First-principles data

niobium nitride (101̄0) [P6̄m2]/titanium dioxide (100) [P4₂/mnm] stack by r²SCAN+rVV10 (remark: this method failed a lab check: work of separation) -> ideal work of separation 1.37 J m-2
scandium monogermanide (010) [Cmcm]/nickel germanide (001) [Pnma] stack, lattice match 3 by r²SCAN+rVV10 -> ideal work of separation 2.02 J m-2, closest atomic contact across the interface 2.46 Å, Φ(ScGe) − Φ(NiGe) -1.65 eV
iridium (110) [Fm3̄m]/hafnium nitride (100) [Fm3̄m] stack, lattice match 2 by r²SCAN+rVV10 -> ideal work of separation 4.13 J m-2, closest atomic contact across the interface 2.12 Å, Φ(Ir) − Φ(HfN) 2.96 eV
P63/mmc Mg(0001) on P4/mmm FePt(101) by r²SCAN+rVV10 -> ideal work of separation 2.70 J m-2, closest atomic contact across the interface 2.54 Å, Φ(Mg) − Φ(FePt) -0.955 eV